Simulation summary

crystal, symmetry, case, method, result
Al2 Ca1 Ga1 Pt1, #107, -, r2SCAN, density of electronic states g(E) within roughly 0.2 eV on either side of the Fermi level 0.376 states/eV per atom; Drude plasma energy ħω_p averaged over directions 5.842 eV; free-carrier plasma energy in the ab plane 5.724 eV; intraband plasma energy for polarisation parallel to the c axis 6.071 eV; direction-averaged ρλ 12.01 10⁻¹⁶ Ω m²; basal-plane ρλ 11.87 10⁻¹⁶ Ω m²
C4 Nb1 Ru1 W2, #35, -, LDA, density of electronic states g(E) within roughly 0.2 eV on either side of the Fermi level 0.260 states/eV per atom
SnPbGe4, Imm2, +6.75% shear strain between [010] and [100], r2SCAN, density of electronic states g(E) within roughly 0.2 eV on either side of the Fermi level 0.137 states/eV per atom; E_strain 8.818 meV atom⁻¹; tangential stress 1.502 GPa
Co1 Mn1 Ni5 Pt1, #123, -, r2SCAN, density of electronic states g(E) within roughly 0.2 eV on either side of the Fermi level 0.922 states/eV per atom; electron spin polarization in an energy window around EF -66.63 %; maximum site-projected spin moment 3.662 Bohr magnetons